Simulation summary

Compound	Functional	Remark	Result
Sb2Te (0001)/CaGe2O5 (10-1) interface	r2SCAN+rVV10	this method failed a lab check: work of separation	interface separation energy 0.45 J/m²
Pb (111) bonded to HfO2 (111) (baddeleyite type)	r2SCAN+rVV10	this method failed a lab check: a work of adhesion's change between two substrates	work of interfacial separation per unit area 0.44 J/m²; interfacial work of adhesion (bounded above by 2γ of the metal) 0.44 J/m²; Young contact angle θY 93 degrees